Simulation summary

HSE predicts that interstitial H near the interface of amorphous Al2O3 on amorphous SiO2 (5.1 Å into the amorphous SiO2 from interface 1, bonded to 1 O at charge +1, bonded to 1 Si at charge -1) (remark: one site in one model; shallow levels aren't counted; its depth differs with its charge) has a stable defect charge at E_F − E_V = 0, with E_V that of a-Al₂O₃ of 1 e and a stable charge q with the Fermi energy at the amorphous Al₂O₃ conduction-band edge of -1 e. RPBE//rev-vdW-DF2 predicts that the reaction Mo(CH2CHCH2)Cp(CO)2* + O* → Mo(CH2CHCH2)(CO)2* + cyclo[CH(O)CHCHCHCH]* on Mo(321) (remark: the barrier may be far too high, as the path may not begin at the reactant's lowest pose; only an estimate, as no saddle converged) has a transition-state energy relative to the separately adsorbed reactants of 3.95 eV.